Computed values

M'-lutetium tantalate [#13]; LDA; formation energy: -3.6 eV atom⁻¹
cubic TaPtIn [#216]; GGA-PBEsol; formation energy: -0.4 eV atom⁻¹
hexagonal Sr2AuGa3 [#187]; MS2 (remark: doubtful: it includes the strain energy of another functional's geometry); formation energy: -0.6 eV atom⁻¹
AuAsS [Pnma]; HSE; formation energy: 0.0 eV atom⁻¹
Mg2Hg2ZnS5 [Cm]; r²SCAN; formation energy: -0.9 eV atom⁻¹
AlGaTe2 [Cm]; LDA; formation energy: -0.4 eV atom⁻¹
Ruddlesden–Popper Cs2PbCl2I2; TPSS (remark: doubtful: it includes the strain energy of another functional's geometry); formation energy: -1.5 eV atom⁻¹
Hf2CuGa [Amm2]; LDA (remark: doubtful: it includes the strain energy of another functional's geometry); formation energy: -0.3 eV atom⁻¹
orthorhombic AgZrZn2 [#38]; PET-OMAD-S (machine-learned potential); formation energy: -0.2 eV atom⁻¹
triclinic GaPS2TeSe [#1]; GGA-PBEsol; formation energy: -0.3 eV atom⁻¹
tetragonal LaYV2O8 [#119]; AM05; formation energy: -3.1 eV atom⁻¹
cubic SrMg3Si2 [#224]; PBEsol+D3(BJ) (remark: doubtful: it includes the strain energy of another functional's geometry); formation energy: -0.1 eV atom⁻¹
tetragonal CaHfIr [#129]; rSCAN (remark: doubtful: it includes the strain energy of another functional's geometry); formation energy: -0.7 eV atom⁻¹
hexagonal Zr3N [#182]; r²SCAN; formation energy: -1.1 eV atom⁻¹
trigonal SrMgCd2Zn2 [#164]; PET-OMAD-S (machine-learned potential); formation energy: -0.2 eV atom⁻¹
tetragonal K2TlVSe4 [#121]; AM05 (remark: doubtful: it includes the strain energy of another functional's geometry); formation energy: -0.8 eV atom⁻¹